Calculations on Au2 Ba1 Se1 Si1 Te3 [P1] (under uniaxial strain of +1.6% in the [100] direction) with evGW0@r²SCAN yield a computed band gap of 1.7 eV.
With DFT (PBEsol), we obtain for Cu1 Li1 O4 Sc2 [R-3m] (superlattice with 1/1 periodicity) a computed band gap of 2.4 eV.
Calculations on Al2 Ni1 Rh1 [Fm-3m] with DFT-LDA yield a computed band gap of 0.0 eV.
Calculations on As2 Br1 H1 Sr4 [R-3m] with hybrid DFT (HSE06) yield a computed band gap of 2.2 eV.
Calculations on MgCdTe2 [R3m] (-3% uniaxial strain along [0001]) with r²SCAN0 yield a computed band gap of 3.0 eV.
Calculations on C1 Hf3 N3 Ta1 [Immm] with hybrid DFT (HSE06) yield a computed band gap of 0.0 eV.
With HSEsol, we obtain for Ga4Al3As3Sb4 [R3m] (on the lattice of Ga4Al3P3Sb4) a computed band gap of 0.4 eV.
With hybrid DFT (HSE06), we obtain for Co3 Cu2 La1 [P6/mmm] a computed band gap of 0.0 eV.